According to r²SCAN+rVV10, glassy SiAlBaON (26.1 at.% Si, 10.3 at.% Al, 3.2 at.% Ba, 39.9 at.% O and 20.6 at.% N) (remark: a learned potential made the glass; this method failed its lab check; its conductivities tend to be low) has an Allen–Feldman thermal conductivity κ_AF at room temperature of 0.952 W/(m K) and a thermal diffusivity at room temperature of 0.495 mm²/s.
At the r²SCAN+rVV10 level, glassy SiB1.875C2.188N1.188 (ρ = 2.620 g/cm³) (remark: a learned potential made the glass; this method failed its lab check; its conductivities tend to be low) shows an Allen–Feldman thermal conductivity κ_AF at room temperature of 1.45 W/(m K) and a thermal diffusivity at room temperature of 0.680 mm²/s.